Calculated properties

Q: What does PBEsol ΔSCF on r2SCAN+rVV10 geometries give for an F atom (bonded to 3 Rh of the surface) of the adsorbed product of the step MoF6 → MoF5* + F* on bare Rh(111) (coverage 1.01 per nm²) (remark: its lab check passed, but had no case like this; the product may have lower forms)?
A: The F 1s BE (vs. E$_{F}$, one-point calibration to experiment) is 682.83 eV.

Q: What does PBEsol ΔSCF on r2SCAN+rVV10 geometries give for an F atom (bonded to Si; F-Si 1.62 Å) of intact adsorbed SiF4 on NH$_{2}$/NH-terminated a-Si$_{3}$N$_{4}$ (4.3 NH$_{2}$ nm⁻², 4.3 NH nm⁻²) (adsorption density 0.86 nm⁻²) (remark: its lab check passed, but had no case like this; one small patch, and a learned potential made the glass; the surface is metastable, as it has a lower form; at best metastable, as a reacted form is lower)?
A: The E$_{B}$(F 1s) (adsorbate-free surface E$_{vac}$ = 0, calibrated to one experimental line) is 690.09 eV.

Task: estimate the PBEsol ΔSCF on r2SCAN+rVV10 geometries result for an F atom (in a molecule with no bond to the surface; bonded to Cl; accepting an H bond from O; one of 2 alike) of intact adsorbed ClF3 on amorphous SiO$_{2}$ surface with OH at an areal density of 4.1 nm⁻² (adsorption density 0.69 nm⁻²) (remark: its lab check passed, but had no case like this; one small patch, and a learned potential made the glass; the surface is metastable, as it has a lower form).
Answer: E$_{B}$(F 1s) (adsorbate-free surface E$_{vac}$ = 0, calibrated to one experimental line) 690.96 eV

Task: estimate the RPBE ΔSCF on r2SCAN+rVV10 geometries result for an F atom (bonded to Si of the surface; one of 2 alike) of reacted F2 (split into 2 × F (on Si)) on clean (010)-oriented NiSi surface (Pnma convention, b shorter than a and c) (adsorption density 0.89 nm⁻²) (remark: its lab check passed, but had no case like this; the thin slab distorts; the surface is metastable, as it has a lower form; other products may be lower).
Answer: F 1s BE (vs. E$_{F}$, one-point calibration to experiment) 684.94 eV